Calculated properties

At the r2SCAN+rVV10 level, CrN4H12ICl2 in C2/m, No. 12 shows a max. atomic moment of 2.52 μB, a spontaneous magnetization of 0.00 T and an energetic preference for ferromagnetism over the lowest-lying alternative ordering of -1 meV per magnetic atom.

At the DFT-r2SCAN level, MoZn2SiN4 in Pca21, No. 29 shows a cell volume per atom of 10.9 Å^3/atom.